Simulation summary

At the DFT-r2SCAN level, TaMo₅ (space group Cmmm) ((001) biaxial strain, ε = -1%) shows a calculated E_gap of 0.00 eV.